First-principles data

compound  symmetry  functional  theoretical density [g/cm³]  ⟨d_NN⟩ [Å]  cell length a [Å]  b lattice parameter [Å]  cell length c [Å]  angle between the a and c axes of the conventional cell [degrees]
ordered Ge0.5Sn2Si0.5N4  Pm  GGA-PBEsol  5.533  1.892  8.483  3.269  8.525  119.2